DFT results

crystal; space group; case; expt.; method; remark; formation energy per atom [eV per atom]
ZrHfI4Cl2; C2, monoclinic; 1 + 1 superlattice; -; vdW-DF; doubtful: it includes the strain energy of another functional's geometry; -1.54
Ta-Ni-Rh compound Ta2NiRh; Pmm2, orthorhombic; 3 + 3 superlattice; -; GGA-PBEsol; -; -0.30
Ti-Ir-Rh compound TiIrRh; P2/m, monoclinic; 1 + 1 superlattice; -; MACE-MPA-0 (machine-learned potential); -; -0.71
SnPbSSe; Cm, monoclinic; -; -; r²SCAN+rVV10; -; -0.58
NbSe2H; R3m, rhombohedral; -; -; rVV10; -; -0.71
3R-MoSe2; R3m; -; MoSe2 (P63/mmc): formation enthalpy -234.4 kJ/mol (298 K, fluorine combustion calorimetry); r²SCAN+D3(BJ); -; -0.75
rubidium potassium gold phosphide RbKAuP; Ama2, orthorhombic; -; -; PET-OMat-S (machine-learned potential); -; -0.49
W-Ir-Rh compound W2IrRh; Pmma, orthorhombic; 1 + 1 superlattice; -; GGA-PBEsol; -; -0.25